First-principles data

Task: estimate the r2SCAN result for Cr2Rh2N in P4/mmm.
Answer: average volume per atom 12 A^3/atom

Q: What does r2SCAN's bands with HSE06's correction to the gap (with spin-orbit coupling) give for Al2SiTe in I-42d (temperature: 600, carriers: electrons, doping: 19)?
A: The calculated Eg^SOC is 1.48 eV.

Q: What does r2SCAN give for ZrW2O8 in C2/c?
A: The crystal density is 6.84 g/cm^3, the energy above the convex hull of competing phases is 30 meV atom⁻¹ and the cohesive energy is 6.70 eV per atom.
When ZrW2O8 (cubic, ordered, P213) is measured, the density is 5.0345 g/cm³ (0.3 K).

Q: What does r2SCAN give for Rb2LaNb2O7 in Cmcm?
A: The 633 nm reflectivity contrast between light polarizations is 12 points, the imaginary part of the interband dielectric function averaged over 800–2500 nm is 0.7, the volume-normalized absorption cross-section of a small spherical particle in water, averaged over λ = 700–1350 nm is 16.5 μm² per μm³ and the volume-normalized absorption cross-section of a small spherical particle in water, averaged over λ = 400–700 nm is 2.2 μm² per μm³.

Task: estimate the r2SCAN result for Bi12AlO20 in I23.
Answer: 633 nm reflectivity contrast between light polarizations 0 points, imaginary part of the interband dielectric function averaged over 800–2500 nm 0.7, volume-normalized absorption cross-section of a small spherical particle in water, averaged over λ = 700–1350 nm 1.39 μm² per μm³ and volume-normalized absorption cross-section of a small spherical particle in water, averaged over λ = 400–700 nm 0.6 μm² per μm³

Task: estimate the r2SCAN result for the Sr3Ga2O6(10-11) surface in R-3 (remark: perhaps lowered by a distortion).
Answer: surface energy σ 1.0 J/m^2

Task: estimate the r2SCAN result for CuSi2P3 in Cc.
Answer: LTC in the direction of easiest heat flow at room temperature from the phonon Boltzmann equation at the r2SCAN level 26.41 W/m·K

Task: estimate the HSE06 with spin-orbit coupling where it matters, over all directions result for orthorhombic LaInO3 in Pnma.
Answer: effective mass of electrons 0.44 m0

Task: estimate the r2SCAN+U result for mullite-type PrMn2O5 (remark: without scattering by spins).
Answer: r2SCAN+U phonon thermal conductivity in the a direction at room temperature from Boltzmann transport theory 10.71 W/m·K, lattice thermal conductivity along the b axis at room temperature (BTE, r2SCAN+U) 13.56 W/m·K, c-axis lattice thermal conductivity at room temperature from the Boltzmann transport equation with r2SCAN+U 15.78 W/m·K, lattice thermal conductivity along the most conductive direction at room temperature (BTE, r2SCAN+U) 15.78 W/m·K and average κL at room temperature without isotope scattering (r2SCAN+U, phonon BTE) 13.41 W/m·K

Task: estimate the r2SCAN+rVV10 result for ordered KSb0.5As0.5 in P21/c.
Answer: ΔEf -0.6 eV per atom

Task: estimate the r2SCAN+rVV10 result for Cd4Se3S in Pmm2.
Answer: bulk modulus B0 56 GPa

Q: What does r2SCAN give for SnO2 in I-42d?
A: The crystal density is 3.72 g/cm^3, the energy above the convex hull of competing phases is 465 meV atom⁻¹ and the cohesive energy is 4.38 eV per atom.
In the lab, SnO2 (P42/mnm) shows a cohesive energy of 1381.1 kJ/mol (standard enthalpy of atomisation at 298 K). In the lab, SnO2 (tetragonal, P42/mnm) shows a density of 6950 kg/m³, or 6.95 g/cm³ (293 K).

Task: estimate the PBEsol result for Heusler Cu2ZrAl in Fm-3m.
Answer: ΔEf -0.4 eV per atom

Q: What does r2SCAN give for Ag2MgSiS4 in I-42m?
A: The ion-clamped dielectric constant is 5.31.

Task: estimate the r2SCAN result for tricobalt boride in Pnma.
Answer: ΔEf -0.1 eV per atom

Task: estimate the r2SCAN result for Sc2MgO in R-3m.
Answer: phonon-limited resistivity at room temperature along the most conductive direction (r2SCAN, with any spin-orbit correction) 46.08 μΩ-cm